First-principles data

Compound  Case  Theory  Remark  Result
F_O defect in amorphous InGaZnO₄  O site with Ga–O = 1.91 Å and In–O = 2.14, 2.26, 2.33 Å before defect formation  DD-PBE0  a learned potential made the glass; not checked against measurements; one site in one model  reaction energy E_r for occupying the vacant O site from ½F₂ (charge state going from 0 to +1, electron chemical potential at the CBM, negative if downhill) -4.73 eV; reaction energy E_r for occupying the vacant O site from ½F₂ (charge state going from +2 to +1, electron chemical potential at the CBM, negative if downhill) -5.31 eV
substitutional Cl on the O site in amorphous In-Zn-O (In:Zn = 1:2)  O site, d(O–Zn) = 1.95, 2.03 Å and d(O–In) = 2.12, 2.51 Å in the pristine structure  DFT-HSE06  a learned potential made the glass; not checked against measurements; one site in one model  reaction energy E_r for occupying the vacant O site from ½Cl₂ (charge state going from 0 to +1, electron chemical potential at the CBM, negative if downhill) -2.29 eV; reaction energy E_r for occupying the vacant O site from ½Cl₂ (charge state going from +2 to +1, electron chemical potential at the CBM, negative if downhill) -1.96 eV